Simulation summary

formula & case & functional & remark & result \\
\hline
Si dangling bond with three C neighbors and an added S atom near the polar 4H-SiC/SiO$_2$ interface & 0.8 Å from the SiO$_2$/4H-SiC(0001) Si-face interface (interface 1), on the 4H-SiC side & DFT-r2SCAN & one site in one model; the site was built around H, so may be tight; a lower structure may be missing; the passivant also bonds to other atoms; its depth differs with its charge; not checked against measurements & energy required to remove the S atom to a free neutral atom at fixed defect charge +1 1.80 eV; binding energy of S relative to the gas-phase atom (Fermi energy at the valence-band maximum of 4H-SiC, positive if favourable) 1.80 eV \\
V_O + S near the interface of a-HfO$_2$ on a-In$_2$O$_3$ & distance from interface 1 into the amorphous In$_2$O$_3$: 6.5 Å & DFT-HSE06 & one site in one model; a lower structure may be missing; includes a wider rearrangement of the stack; not checked against measurements & binding energy of S relative to a free S atom (positive if bound), Fermi level at the VBM of amorphous In$_2$O$_3$ 3.38 eV \\